| crystal | space group | case | method | result | measured |
|---|---|---|---|---|---|
| Ta6Ga2Ge9As | C2 | (001) surface | r2SCAN | surface formation energy 1.36 J/m² | - |
| promethium zirconium oxide Pm2Zr2O7 | #40 | - | r2SCAN | volume per atom 13.6 Å^3/atom | - |
| Sc2GeAs(10-11) surface | #166 | - | r2SCAN | surface formation energy 0.97 J/m² | - |
| titanium tantalum niobium nitride Ti26Ta3Nb3N32 | #160 | - | r2SCAN | net spin moment 0.00 μB per atom | - |
| Rb6K2Na3InAl4F24 | #8 | - | r2SCAN | rigidity modulus 24 GPa; Young's modulus of elasticity 61 GPa | - |
| La3AlHf5Se3S10 | #12 | - | r2SCAN | density ρ 5.93 g/cm3; cohesive energy (E_coh) 5.71 eV per atom; DOS(EF) 0.323 per eV per atom | - |
| magnesium tin phosphide MgSnP2 | #122 | - | r2SCAN+rVV10 | volume per atom 24.8 Å^3/atom | - |
| yttrium rhodium silicide Y2Rh2Si | #15 | (101) surface | r2SCAN | surface formation energy 1.35 J/m² | - |
| calcium terbium gallium telluride CaTbGaTe4 | #62 | - | r2SCAN+rVV10 | volume per atom 35.0 Å^3/atom | - |
| gadolinium beryllium oxide Gd2BeO4 | #62 | - | HSE06 | calculated minimum vertical gap between the valence and conduction bands 5.35 eV; density ρ 6.77 g/cm3; formation energy with respect to competing phases 26 meV per atom | - |
| potassium tin selenide K4SnSe4 | #114 | - | r2SCAN+rVV10 | density ρ 3.20 g/cm3; formation energy with respect to competing phases 22 meV per atom; cohesive energy (E_coh) 3.17 eV per atom | K4SnSe4 (orthorhombic): density = 3.13 g/cm³ (single crystal, calculated from X-ray cell) |
| palladium indium telluride PdInTe2 | #164 | - | r2SCAN+rVV10 | E_exf 17.2 meV/Å² | - |